First-principles data

| Crystal | Case | Theory | Remark | in-plane surface stress τ in the direction of the 5.01 Å cell vector (positive in tension) [N/m] | Transverse surface stress (90° to the 5.01 Å cell axis, tensile > 0) [N/m] | Absolute in-plane shear surface stress parallel to the 5.01 Å cell edge [N/m] |
|---|---|---|---|---|---|---|
| a free-standing (101) film of 8 cation layers cut from polar orthorhombic (Pca21) HfO2 | polar axis c, with 3 H2O taken up on each face and 1 × (H⁺ taken off on the positive face and H⁺ added on the negative face) per 36 Å² cell | r2SCAN+rVV10 | not checked against measurements | -0.51 | 0.40 | 0.56 |